{"compound": "Rb2NaCuF6 (rubidium sodium copper fluoride)", "space_group": "Fm-3m, cubic", "system": "temperature: 300", "method": "r2SCAN+U", "share of the heat-carrying phonons' scattering that is by four-phonon collisions at 300 K by the Boltzmann equation in r2SCAN+U [%]": 18.2, "free path beyond which half of the heat is carried at 300 K by the Boltzmann equation in r2SCAN+U [nm]": 25.6}
{"compound": "CuNiV4O12", "space_group": "P-1", "system": "temperature: 300", "method": "r2SCAN+U", "share of the heat-carrying phonons' scattering that is by four-phonon collisions at 300 K by the Boltzmann equation in r2SCAN+U [%]": 9.5, "free path beyond which half of the heat is carried at 300 K by the Boltzmann equation in r2SCAN+U [nm]": 8.0}
{"compound": "MoO(PO4)", "space_group": "P4/n, tetragonal", "method": "r2SCAN+U+rVV10", "share of the heat-carrying phonons' scattering that is by four-phonon collisions at 300 K by the Boltzmann equation in r2SCAN+U [%]": 6.0, "free path beyond which half of the heat is carried at 300 K by the Boltzmann equation in r2SCAN+U [nm]": 44.1}
{"compound": "Cu6CrO8 (copper chromium oxide)", "space_group": "Fm-3m, cubic", "system": "temperature: 300", "method": "r2SCAN+U", "share of the heat-carrying phonons' scattering that is by four-phonon collisions at 300 K by the Boltzmann equation in r2SCAN+U [%]": 4.0, "free path beyond which half of the heat is carried at 300 K by the Boltzmann equation in r2SCAN+U [nm]": 74.5}
{"compound": "Mn2GeO4", "space_group": "Fd-3m", "system": "temperature: 300", "method": "r2SCAN+U", "share of the heat-carrying phonons' scattering that is by four-phonon collisions at 300 K by the Boltzmann equation in r2SCAN+U [%]": 5.9, "free path beyond which half of the heat is carried at 300 K by the Boltzmann equation in r2SCAN+U [nm]": 68.0}
{"compound": "PdSeO4", "space_group": "C2/c, monoclinic", "method": "r2SCAN+U", "share of the heat-carrying phonons' scattering that is by four-phonon collisions at 300 K by the Boltzmann equation in r2SCAN+U [%]": 30.6}
{"compound": "ZrVCl6 (zirconium vanadium chloride)", "space_group": "P-31c, trigonal", "method": "r2SCAN+U+rVV10", "share of the heat-carrying phonons' scattering that is by four-phonon collisions at 300 K by the Boltzmann equation in r2SCAN+U [%]": 12.9, "free path beyond which half of the heat is carried at 300 K by the Boltzmann equation in r2SCAN+U [nm]": 15.4}
{"compound": "GeV2O6", "space_group": "P42/mnm, tetragonal", "system": "temperature: 300", "method": "r2SCAN+U", "share of the heat-carrying phonons' scattering that is by four-phonon collisions at 300 K by the Boltzmann equation in r2SCAN+U [%]": 7.0, "free path beyond which half of the heat is carried at 300 K by the Boltzmann equation in r2SCAN+U [nm]": 30.9}
{"compound": "SrCu2O2", "space_group": "I41/amd", "method": "r2SCAN+U", "share of the heat-carrying phonons' scattering that is by four-phonon collisions at 300 K by the Boltzmann equation in r2SCAN+U [%]": 19.7}
{"compound": "quadruple perovskite NdCu3Fe4O12", "method": "r2SCAN+U", "share of the heat-carrying phonons' scattering that is by four-phonon collisions at 300 K by the Boltzmann equation in r2SCAN+U [%]": 3.4}
{"compound": "Ni2TiO4 (nickel titanium oxide)", "space_group": "Fd-3m, cubic", "system": "temperature: 300", "method": "r2SCAN+U", "share of the heat-carrying phonons' scattering that is by four-phonon collisions at 300 K by the Boltzmann equation in r2SCAN+U [%]": 4.0, "free path beyond which half of the heat is carried at 300 K by the Boltzmann equation in r2SCAN+U [nm]": 145.7}
{"compound": "Mg30ZnSnO32 (magnesium zinc tin oxide)", "space_group": "P4/mmm, tetragonal", "method": "r2SCAN+U", "share of the heat-carrying phonons' scattering that is by four-phonon collisions at 300 K by the Boltzmann equation in r2SCAN+U [%]": 4.1}